* Co5 Pd1 (space group #164): optPBE-vdW calculated band gap 0.00 eV
* Bi1 Ca1 Pd1(110) slab (space group #216), 11.8 Å thick: HSE06 hybrid DFT calculated band gap 0.00 eV
* Ca2 N3 Nb1(001) slab (space group #15), 10.5 Å thick: DFT (PBEsol) calculated band gap 1.70 eV
* Cd5S4Se (space group I-4): HSE06 hybrid DFT calculated band gap 1.95 eV
* Cu8 In1(100) slab (space group #139), 11.6 Å thick: DFT-LDA calculated band gap 0.00 eV
* Au1 Ga1 Se2(101) slab (space group #84), 17.6 Å thick: DFT (PBEsol) calculated band gap 1.83 eV
* Sn2 Sr5, (001) film, around 8 angstroms thick, outermost tin swapped out for aluminum: HSEsol calculated band gap 0.00 eV
* Al1 C2 O1 Ti4 (space group #38): HSEsol calculated band gap 0.00 eV
* CsBeF3 (space group P212121), (001) surface, 12.9 Å film: HSE06 hybrid DFT calculated band gap 8.22 eV
* ordered LiAl0.5Ga0.5TeSe (space group #1): DFT (PBEsol) calculated band gap 2.02 eV
* Al5 As2 N3 (space group #5): HSE06 hybrid DFT calculated band gap 1.68 eV
* TiV5 (space group Cmmm), (100) surface, 6.5 Å film: DFT-LDA calculated band gap 0.00 eV
* N1 Ni8(111) slab (space group #225), 12.3 Å thick: DFT (PBEsol) calculated band gap 0.00 eV
* orthorhombic LuGaO3(100) slab, 5.5 Å thick: HSE06 hybrid DFT calculated band gap 3.98 eV
* Si4C3Ge (space group Pmc21), (110) surface, 8.6 Å film: HSE12 calculated band gap 1.85 eV
* Co1 Cr1 Nb1 V1 (space group #139): r2SCAN+rVV10 (remark: doubtful) calculated band gap 0.00 eV
* Li2 Na2 O2 S2 Zr1 (space group #12): AM05 calculated band gap 1.44 eV
* MgS (magnesium sulphide) (space group #136): vdW-DF-cx calculated band gap 3.42 eV
* P1 Pt3 Y1 (space group #107): HSE06 hybrid DFT calculated band gap 0.00 eV
* Zr6N2O (space group Pnnm), (001) surface, 14.6 Å film: HISS calculated band gap 0.00 eV
* Ag3 Al1 La1(100) slab (space group #107), 4.3 Å thick: HSEsol calculated band gap 0.00 eV
* Hf1 P1 V2(100) slab (space group #63), 5.0 Å thick: DFT (PBEsol) calculated band gap 0.00 eV
* B4 Nb3 (space group #71): HSE06 hybrid DFT calculated band gap 0.00 eV; vs experiment: band gap 0 eV (metallic, no gap)
* Ge2 Pt2 Zn1 (space group #164): HSE06 hybrid DFT calculated band gap 0.00 eV
* ordered ZnSn0.5Si0.5As2(100) slab (space group #121), 14.2 Å thick: HISS calculated band gap 0.97 eV
* Bi2 I1 In1 S4 (space group #12): HISS+SOC calculated band gap 1.72 eV
* Ge1 Sc3 Te2(010) slab (space group #70), 8.5 Å thick: HSE06 hybrid DFT calculated band gap 0.00 eV
* FeSi2 (space group P42/mnm): HSE06 hybrid DFT calculated band gap 1.05 eV; vs experiment: FeSi2 (β, Cmce): band gap 0.86 eV (quasidirect)
* Sc2Te (space group C2/m): HSE12s calculated band gap 0.00 eV
* Cu1 La1 Pd1 Y1 (space group #216): DFT-LDA calculated band gap 0.00 eV
* NaHF2 (sodium hydrogen fluoride) (space group #58), (001)-oriented surface, 5.2 Å thick: SCAN calculated band gap 7.25 eV
* Rh1 Ru1 Ti2(110) slab (space group #225), 8.6 Å thick: HSE06 hybrid DFT calculated band gap 0.00 eV